{"formula": "Ga3Al2P2Sb3", "sg": "No. 160", "case": "+4.5% shear strain between [11-20] and [1-100]", "xc": "r²SCAN+rVV10", "remark": "doubtful: the gap is so narrow that the bands may be crossed or inverted", "theoretical smallest direct gap [eV]": 0.303}
{"formula": "LiAgCl2", "sg": "No. 115", "xc": "DFT (PBEsol)", "theoretical smallest direct gap [eV]": 2.436}
{"formula": "InNbO4", "sg": "No. 12", "xc": "hybrid DFT (HSE06)", "theoretical smallest direct gap [eV]": 5.377}
{"formula": "Ba3Mg2Cu2P4", "sg": "P-3m1", "case": "on the lattice of Ba3Mg2Cu2As4", "xc": "GW (G0W0 from r²SCAN)", "theoretical smallest direct gap [eV]": 1.229}